Calculated properties

Within PET-MAD-S 1.6 (machine-learned potential), a neutral C interstitial in Sc2HfB6 in P6/mmm (27-atom cell, from the pure elements) is found to have a ΔEf of 3.62 eV. Within PET-MAD-S 1.6 (machine-learned potential), ZnSnPSb in Cc is found to have an incompressibility of 55 GPa. La₃Ni₂Si₃(0 0 1) surface in Cmcm (film thickness 7.6 Å) was studied in DFT-HSE06, where its work function equals 3.68 eV. Mo substituting for Ta in TaCr2 in Fd-3m (1 in 8) was studied in DFT-PBEsol, where its density of states N(E) averaged over approximately EF ± 0.4 eV equals 1.116 states/eV per atom. A (110) film of Sr2MgAu (about 8 Å thick (on the ordered crystal's own axes), with Ag for the outermost Au) was studied in DFT-PBEsol (remark: doubtful), where its density of states N(E) averaged over approximately EF ± 0.2 eV equals 0.879 states/eV per atom. Within DFT-PBEsol, a substitutional Si impurity at the Se site (Si_Se) (3-fold site) in Bi₂Se₃O₁₀ in C2/c (1/6 substitution) is found to have a calculated max. energy gap near EF of 3.296 eV and a calculated HOMO-LUMO energy gap ΔEHL of 3.296 eV. A substitutional B impurity at the C site (B_C) (site 1 of 8) in Zr₃NbSi₄C₈ in Pm (1/16 substitution) was studied in DFT-r2SCAN, where its ΔE_sub equals 0.89 eV. The (0001) surface of Ru2Co in P-3m1 (18.9 Å film) was studied in MS-B86bl (remark: doubtful), where its work function equals 5.10 eV. Na2LiTeF in P4/mmm was studied in WC (remark: doubtful: the cell and its end members may not have kept one structure), where its E_mix (ref. Na₃TeF and Li₃TeF, both Pm3̄m) equals 37.62 meV per atom. SrZnO2 in R-3m was studied in rigid-ion Morse (force field) (remark: doubtful: it relaxed to a cell whose proportions differ from the given one's by over 8%), where its single-crystal elastic constant C11 equals 54.09 GPa, its single-crystal elastic constant C12 equals 22.18 GPa, its single-crystal elastic constant C13 equals 34.88 GPa, its single-crystal elastic constant C33 equals 205.2 GPa and its single-crystal elastic constant C44 equals -36.29 GPa. Within DFT-r2SCAN, the (010) surface of Ni2GaP in P21/c (8.4 Å film) is found to have a mean distance to the closest neighbouring atom of 2.254 Å, a distance between the top and bottom atomic planes of the slab of 7.964 Å and a shortest interatomic distance of 2.142 Å. Zr₂Ta₃Ge₄(0 1 0) surface in P2₁/c (film thickness 10.4 Å) was studied in BEEF-vdW, where its density of states N(E) averaged over approximately EF ± 0.2 eV equals 0.530 states/eV per atom. A neutral Se vacancy (V_Se) (site 2 of 4) in Ga₃AlSe₄ in P6₃mc (relative to the pure elements, supercell of 48 atoms) was studied in rVV10, where its ΔEf equals 3.33 eV. Within DFT-PBEsol, iron(II) tantalate(0 1 0) surface in C2/m (film thickness 5.6 Å) is found to have a work function of 3.47 eV. A substitutional Zn impurity at the In site (Zn_In) in InAl₄P₂As₃ in I4̄m2 (1/5 substitution) was studied in DFT-PBEsol (remark: doubtful: the moment doesn't fit the electron count, so bands are partly filled on this k-mesh), where its M_tot per cell equals 0.546 μ_B and its largest on-site spin moment equals 0.032 μ_B. Neutral interstitial Ti (Tiᵢ) in ScHf₂Zr₄Ti in P4/mmm (relative to the pure elements, supercell of 32 atoms) was studied in DFT-PBEsol, where its ΔEf equals 2.01 eV. Within SevenNet-l3i5 (machine-learned potential), a substitutional Zn impurity at the Pt site (Zn_Pt) in Rh₇Pt in Fm3̄m (1/4 substitution) is found to have a ΔE_sub of -0.57 eV. The (010) surface of RbGeF2Cl in P21/m (9.0 Å film) was studied in DFT-r2SCAN, where its conduction band minimum below the vacuum level equals 2.01 eV. PdPt₃Se₈ in R3̄ was studied in DFT-PBEsol (remark: doubtful: differences from other cells or methods may come from unequal k-meshes, smearings or other settings), where its single-crystal elastic constant C44 equals 36.08 GPa. Fr₃K₂AgSb₂ in R3̄m was studied in DFT-r2SCAN, where its atomic volume equals 43.3 Å³/atom. Within DFT-PBEsol, WPt₁₂(0 0 1) surface in Im3̄ (film thickness 7.4 Å) is found to have a work function of 5.67 eV. Within PBEsol+DMFT, cobalt(0001) surface in P6/mmm (film thickness 6.4 Å) is found to have a largest lasting magnetic moment of any d shell in the paramagnetic regime of 1.103 μ_B, a largest equal-time local magnetic moment of any d shell of 1.690 μ_B and a quasiparticle mass enhancement of 2.743. NbIr₇ in Fm3̄m was studied in HISS, where its density of states N(E) averaged over approximately EF ± 0.4 eV equals 0.498 states/eV per atom. Within PBEsol+DMFT, the (11-20) surface of NaMgCuF6 in P312 (10.3 Å film) is found to have a largest lasting magnetic moment of any d shell in the paramagnetic regime of 1.799 μ_B and a largest equal-time local magnetic moment of any d shell of 1.846 μ_B. Within DFT-PBEsol, BaYCo₄P₄ in P4/mmm is found to have an atomic volume of 15.1 Å³/atom. Na₂AgCl₃ in I4/mmm was studied in DFT-r2SCAN, where its calculated max. energy gap near EF equals 2.504 eV and its calculated HOMO-LUMO energy gap ΔEHL equals 2.504 eV. A neutral As-on-Al antisite (site 2 of 2) in Ga6Al2P3As5 in Pm (32-atom cell) was studied in DD-r2SCANH, where its calculated max. energy gap near EF equals 0.506 eV and its calculated HOMO-LUMO energy gap ΔEHL equals 0.506 eV. Within rMS-RPBEl, a substitutional Ge impurity at the Al site (Ge_Al) (10-fold site) in FeAl₃Si₂ in Pbcn (1/12 substitution) is found to have a ΔE_sub of 0.53 eV. Within r2SCAN+rVV10, Te substituting for Br in PtBr2I2 in C2/m (1 in 10) is found to have a M_tot per cell of 1 μ_B and a largest on-site spin moment of 0.494 μ_B. Within DFT-r2SCAN, a substitutional P impurity at the O site (P_O) in Sr₄IrO₆ in R3̄c (1/24 substitution) is found to have a ΔE_sub of 4.32 eV. Within DFT-HSE06, neutral interstitial S (Sᵢ) in Li₂SnS₃ in C2/c (relative to the pure elements, supercell of 24 atoms) (remark: doubtful: it includes the strain energy of another functional's geometry) is found to have a ΔEf of 1.19 eV. A sheet of W₂SeTe₃ in P2/m (2 ML) was studied in r2SCAN+rVV10, where its reciprocal of the direction-averaged inverse hole effective mass equals 2.122 m0.